DFT results

- antipolar Pbca Hf0.5Zr0.5O2 (100) slab in vacuum (6 cation layers), indexed with a = 10.0 Å, b = 5.2 Å, c = 5.1 Å, alternating Hf/Zr layers, coverage of 1 H2O per 27 Å² surface cell on each side: LDA on r²SCAN+rVV10 geometries (remark: not checked against measurements) energy relative to the bulk monoclinic (P21/c) phase and free H2O at 0 K 221.6 meV per cation, energy of the crystal that it was cut from relative to the bulk monoclinic (P21/c) phase 26.8 meV per cation
- free-standing (-111) slab of monoclinic (P21/c) ZrO2 with 8 cation layers, each surface carrying 4 added H2O per 44 Å²: one-shot HSE06 on r²SCAN+rVV10 orbitals and geometries (remark: not checked against measurements) energy relative to the bulk monoclinic (P21/c) phase and free H2O at 0 K -52.0 meV per cation
- free-standing (-111) slab of monoclinic (P21/c) HfO2 with 8 cation layers, each surface carrying 4 added H2O per 44 Å²: PBEsol on r²SCAN+rVV10 geometries (remark: not checked against measurements) energy relative to the bulk monoclinic (P21/c) phase and free H2O at 0 K -89.2 meV per cation